Compound  Case  Theory  Density of states within about 0.2 eV of the Fermi level [states/eV per atom]  Spin polarisation near the Fermi level [%]  Largest spin moment on one atom [μB]
intermetallic Sc2FeCo3  thin (10-10)-oriented layer, film thickness ~8 Å, plane indexed on the ordered lattice, Zr replacing the outermost Sc atoms  HSE  0.420  5.38  2.933